Calculated properties

Q: What does r²SCAN+rVV10 give for InLiP2Se6 (space group P-31c, no. 163)?
A: The formation energy is -0.53 eV/atom.

Task: estimate the r²SCANh result for Hg7Cu16RbGe7PS32 (space group P-42m, no. 111).
Answer: density 5.27 g/cm³ and energy above competing phases 34 meV/atom